DFT results

## cubic C1 Fe8 N1 [Fm-3m], neutral nitrogen vacancy, 40-atom cell
PBE results
density of states within about 0.4 eV of the Fermi level: 1.068 states/eV per atom
spin polarisation near the Fermi level: -41.78 %
net spin moment of the cell: 72.87 μB
largest spin moment on one atom: 3.011 μB

## monoclinic C1 Ge2 Si1 [Cm], neutral germanium vacancy (next to 4 Ge), 32-atom cell
optB88-vdW results
density of states within about 0.4 eV of the Fermi level: 0.089 states/eV per atom

## cubic SrSn3 intermetallic [Pm-3m]
PBE results
remark: doubtful
density of states within about 0.4 eV of the Fermi level: 0.487 states/eV per atom

## fluorite-type niobium dihydride [Fm-3m], substitutional carbon on the hydrogen site, 1 in 16
LDA results
density of states within about 0.4 eV of the Fermi level: 0.414 states/eV per atom

## orthorhombic vanadium platinum silicide VPt2Si3 [Pmc2_1], neutral platinum vacancy (next to 2 Pt, 5 Si and 3 V), 24-atom cell
PBE results
density of states within about 0.4 eV of the Fermi level: 0.376 states/eV per atom

## monoclinic ordered Hf0.4Zr0.6N [C2/m], neutral hafnium vacancy, 30-atom cell
r2SCAN results
density of states within about 0.4 eV of the Fermi level: 0.253 states/eV per atom

## cubic barium zirconium tantalum oxide Ba2ZrTaO6 [Fm-3m]
PBEsol results
density of states within about 0.4 eV of the Fermi level: 0.189 states/eV per atom
energy of mixing from BaZrO3 and BaTaO3 in the Pm-3m structure: -10.38 meV/atom
shear modulus (Hill average): 93.21 GPa
Young's modulus (Hill average): 237.9 GPa
highest zone-centre vibration of the computed cell: 758.9 cm⁻¹
Poisson's ratio (Hill average): 0.276

## rhombohedral ordered CdS0.5Se0.5 [R-3m], substitutional arsenic on the sulfur site, 12.5% As
PW91 results
remark: doubtful: the average over energy may be far from the value at the Fermi level itself, and can even change the other way
density of states within about 0.4 eV of the Fermi level: 0.183 states/eV per atom

## LiAuSn [P63/mmc], Cd substituting for Au, 25% Cd
AM05 results
density of states within about 0.4 eV of the Fermi level: 0.293 states/eV per atom

## β-cobalt aluminide, substitutional tin on the aluminum site, 1 in 16
PBE results
remark: doubtful
density of states within about 0.4 eV of the Fermi level: 0.497 states/eV per atom

## rhombohedral zirconium tungsten carbide Zr4WC5 [R-3m]
PBE results
density of states within about 0.4 eV of the Fermi level: 0.241 states/eV per atom

## orthorhombic Fe2Co3PtNi2 intermetallic [Pmmm]
r2SCAN results
density of states within about 0.4 eV of the Fermi level: 0.647 states/eV per atom
spin polarisation near the Fermi level: -57.49 %
largest spin moment on one atom: 3.140 μB

## B20 AuBe, substitutional indium on the gold site, 25% In
PBE results
density of states within about 0.4 eV of the Fermi level: 0.231 states/eV per atom

## Pt3Ag2 [C2/m], Cd substituting for Ag, 25% Cd
LDA results
density of states within about 0.4 eV of the Fermi level: 0.769 states/eV per atom

## CaPd2P2 [I4/mmm]
LDA results
density of states within about 0.4 eV of the Fermi level: 0.372 states/eV per atom

## MgCoNi2C [P4/mmm]
PBE results
density of states within about 0.4 eV of the Fermi level: 0.636 states/eV per atom

## PtPdGe2 [P21], neutral Pt-on-Pd antisite, 32-atom cell
PBEsol results
density of states within about 0.4 eV of the Fermi level: 0.326 states/eV per atom

## monoclinic TiTaAl2 intermetallic [C2/m]
r2SCAN results
density of states within about 0.4 eV of the Fermi level: 0.553 states/eV per atom

## orthorhombic barium copper hydride Ba2CuH6 [Cmce], substitutional oxygen on the hydrogen site (site 3 of 3), 4.17% O
PBEsol results
density of states within about 0.4 eV of the Fermi level: 0.168 states/eV per atom

## Mg2Y Laves phase, neutral antisite yttrium on the magnesium sublattice (site 2 of 2), 36-atom cell
PBE results
density of states within about 0.4 eV of the Fermi level: 1.053 states/eV per atom

## trigonal tungsten titanium nitride WTi3N4 [P-3m1]
PBEsol results
density of states within about 0.4 eV of the Fermi level: 0.430 states/eV per atom

## orthorhombic gold lead phosphide Au2PbP2 [Cmcm], substitutional sulfur on the phosphorus site, 1 in 12
r2SCAN+rVV10 results
density of states within about 0.4 eV of the Fermi level: 0.323 states/eV per atom

## Zr2CS MAX phase [P63/mmc], P substituting for S, 1 in 8
PBEsol results
density of states within about 0.4 eV of the Fermi level: 0.210 states/eV per atom

## hexagonal molybdenum vanadium sulfide MoVS4 [P-6m2], neutral sulfur vacancy (next to 3 V), 24-atom cell
LDA results
density of states within about 0.4 eV of the Fermi level: 0.240 states/eV per atom